{"formula": "Bi2ScAlO6", "sg": "R3", "xc": "LDA", "ΔEf [eV/atom]": -2.6}
{"formula": "Zr2Hf3S5Te5", "sg": "P3m1", "xc": "PBE+D3(BJ)", "ΔEf [eV/atom]": -1.2}
{"formula": "Zn2MgTe3", "sg": "Imm2", "xc": "LDA", "remark": "doubtful: it includes the strain energy of another functional's geometry", "ΔEf [eV/atom]": -0.5}
{"formula": "ZnMgHg2Cd2Te6", "sg": "C2", "xc": "MACE-MPA-0 (machine-learned potential)", "ΔEf [eV/atom]": -0.4}
{"formula": "CdZnMgO3", "sg": "Cm", "xc": "PBE+D2", "remark": "doubtful: it includes the strain energy of another functional's geometry", "ΔEf [eV/atom]": -1.7}
{"formula": "TiRuV4W2O20", "sg": "Pm", "xc": "PBE", "ΔEf [eV/atom]": -2.1}
{"formula": "B2CSe", "sg": "R3m", "case": "sheet, 1 layer", "xc": "rev-vdW-DF2", "ΔEf [eV/atom]": 0.3}
{"formula": "NaLiH4N2", "sg": "Fdd2", "xc": "r²SCAN", "ΔEf [eV/atom]": -0.5}
{"formula": "MoWTe4", "sg": "Pmma", "xc": "r²SCAN", "remark": "doubtful: it includes the strain energy of another functional's geometry", "ΔEf [eV/atom]": -0.2}
{"formula": "CdPbCs2Br6", "sg": "P4/mmm", "xc": "PBE", "remark": "doubtful: it includes the strain energy of another functional's geometry", "ΔEf [eV/atom]": -1.4}
{"formula": "LiCa4GaAs4", "sg": "Cm", "xc": "PET-OMat-S (machine-learned potential)", "ΔEf [eV/atom]": -1.0}
{"formula": "Cs2HI", "sg": "P4/mbm", "xc": "PBE", "ΔEf [eV/atom]": -0.9}
{"formula": "CoMn", "sg": "P-6m2", "xc": "PET-OMat-S (machine-learned potential)", "ΔEf [eV/atom]": 0.0}
{"formula": "Al4CoLa", "sg": "Pmma", "xc": "PBEsol", "ΔEf [eV/atom]": -0.5}
{"formula": "LiGaTe2", "sg": "R3m", "xc": "LDA", "remark": "doubtful: it includes the strain energy of another functional's geometry", "ΔEf [eV/atom]": -0.5}
{"formula": "Pt4KCsSe6", "sg": "R3m", "xc": "LDA", "remark": "doubtful: it includes the strain energy of another functional's geometry", "ΔEf [eV/atom]": -0.6}